DFT results

When the gas-phase reaction Ru(TMM)(CO)2 + CH3OH → RuH(CH3O)(TMM)(CO)2 (tmm: trimethylenemethane) is calculated with transition-state theory with Eckart tunneling on PBE0-D3(BJ)//ωB97X-D3(BJ) (remark: the same calculation in ωB97M-V missed its lab check on rates; may be far slower at low pressure), the log10 of the high-pressure-limit rate constant (cm³ molecule⁻¹ s⁻¹) at 100 °C is -27.7, the log10 of the high-pressure-limit rate constant (cm³ molecule⁻¹ s⁻¹) at 200 °C is -25.0, the log10 of the high-pressure-limit rate constant (cm³ molecule⁻¹ s⁻¹) at 300 °C is -23.2 and the log10 of the high-pressure-limit rate constant (cm³ molecule⁻¹ s⁻¹) at 400 °C is -21.8. We ran transition-state theory with Eckart tunneling on ωB97M-V//ωB97X-D3(BJ) on the gas-phase reaction between MoCl5 and CH3 yielding MoCl4 and CH3Cl by abstraction (remark: not checked against measurements; overstated, as the saddle lies below the reactants) and found that its log10 of the high-pressure-limit rate constant (cm³ molecule⁻¹ s⁻¹) at 100 °C is -14.6, its log10 of the high-pressure-limit rate constant (cm³ molecule⁻¹ s⁻¹) at 200 °C is -14.5, its log10 of the high-pressure-limit rate constant (cm³ molecule⁻¹ s⁻¹) at 300 °C is -14.4 and its log10 of the high-pressure-limit rate constant (cm³ molecule⁻¹ s⁻¹) at 400 °C is -14.3. When the gas-phase ligand exchange Rh(CH2CHCH2)3 + AlH3 → RhH(CH2CHCH2)2 + AlH2(CH2CHCH2) is calculated with transition-state theory with Eckart tunneling on ωB97M-V//ωB97X-D3(BJ) (remark: not checked against measurements; one step's saddle wasn't found in DFT; overstated, as the saddle lies below the reactants; the pair may be trapped as a complex), the log10 of the high-pressure-limit rate constant (cm³ molecule⁻¹ s⁻¹) at 100 °C is -13.3, the log10 of the high-pressure-limit rate constant (cm³ molecule⁻¹ s⁻¹) at 200 °C is -13.4, the log10 of the high-pressure-limit rate constant (cm³ molecule⁻¹ s⁻¹) at 300 °C is -13.5 and the log10 of the high-pressure-limit rate constant (cm³ molecule⁻¹ s⁻¹) at 400 °C is -13.5. When the gas-phase protolysis Zn(C2H5)2 + (CH3)2NNH2 → Zn(CH3N(CH3)NH)(C2H5) + C2H6 is calculated with transition-state theory with Eckart tunneling on PW6B95-D3(BJ)//ωB97X-D3(BJ) (remark: the same calculation in ωB97M-V missed its lab check on rates), the log10 of the high-pressure-limit rate constant (cm³ molecule⁻¹ s⁻¹) at 100 °C is -27.7, the log10 of the high-pressure-limit rate constant (cm³ molecule⁻¹ s⁻¹) at 200 °C is -25.3, the log10 of the high-pressure-limit rate constant (cm³ molecule⁻¹ s⁻¹) at 300 °C is -23.6 and the log10 of the high-pressure-limit rate constant (cm³ molecule⁻¹ s⁻¹) at 400 °C is -22.4. When the gas-phase reaction Hf(CH3O)(MeCp)2(CH3) + cyclo[NHSiH2NHSiH2] → Hf(cyclo[NSiH2NHSiH2])(CH3O)(MeCp)2 + CH4 (second reactant: a molecular model of a silazane ring of two Si; surface modeled: silicon nitride) is calculated with transition-state theory with Eckart tunneling on ωB97M-V//ωB97X-D3(BJ) (remark: not checked against measurements; a structure keeps a stray imaginary mode), the log10 of the high-pressure-limit rate constant (cm³ molecule⁻¹ s⁻¹) at 100 °C is -25.3, the log10 of the high-pressure-limit rate constant (cm³ molecule⁻¹ s⁻¹) at 200 °C is -23.5, the log10 of the high-pressure-limit rate constant (cm³ molecule⁻¹ s⁻¹) at 300 °C is -22.3 and the log10 of the high-pressure-limit rate constant (cm³ molecule⁻¹ s⁻¹) at 400 °C is -21.4. We ran transition-state theory with Eckart tunneling on PBE0-D3(BJ)//ωB97X-D3(BJ) on the gas-phase reaction CH3C(O)OH + SiH(OSiH3)3 → H2 + Si(OSiH3)3(OC(O)(CH3)) (second reactant: a molecular model of a hydride; surface modeled: silica) (remark: not checked against measurements) and found that its log10 of the high-pressure-limit rate constant (cm³ molecule⁻¹ s⁻¹) at 100 °C is -25.8, its log10 of the high-pressure-limit rate constant (cm³ molecule⁻¹ s⁻¹) at 200 °C is -23.6, its log10 of the high-pressure-limit rate constant (cm³ molecule⁻¹ s⁻¹) at 300 °C is -22.2 and its log10 of the high-pressure-limit rate constant (cm³ molecule⁻¹ s⁻¹) at 400 °C is -21.1. We ran transition-state theory with Eckart tunneling on PW6B95-D3(BJ)//ωB97X-D3(BJ) on the gas-phase ligand exchange MoCl5 + SiH(CH3)3 → MoHCl4 + SiCl(CH3)3 (remark: not checked against measurements) and found that its log10 of the high-pressure-limit rate constant (cm³ molecule⁻¹ s⁻¹) at 100 °C is -17.1, its log10 of the high-pressure-limit rate constant (cm³ molecule⁻¹ s⁻¹) at 200 °C is -16.7, its log10 of the high-pressure-limit rate constant (cm³ molecule⁻¹ s⁻¹) at 300 °C is -16.4 and its log10 of the high-pressure-limit rate constant (cm³ molecule⁻¹ s⁻¹) at 400 °C is -16.1. We ran transition-state theory with Eckart tunneling on PW6B95-D3(BJ)//ωB97X-D3(BJ) on the gas-phase reaction Si(CH3)3(NHSi(CH3)3) + cyclo[OSiH2OSiH2OSiH2] → Si(CH3)3(NHSiH2OSiH2OSiH2OSi(CH3)3) (second reactant: a molecular model of a siloxane ring of three Si; surface modeled: silica) (remark: not checked against measurements) and found that its log10 of the high-pressure-limit rate constant (cm³ molecule⁻¹ s⁻¹) at 100 °C is -31.2, its log10 of the high-pressure-limit rate constant (cm³ molecule⁻¹ s⁻¹) at 200 °C is -28.2, its log10 of the high-pressure-limit rate constant (cm³ molecule⁻¹ s⁻¹) at 300 °C is -26.2 and its log10 of the high-pressure-limit rate constant (cm³ molecule⁻¹ s⁻¹) at 400 °C is -24.8.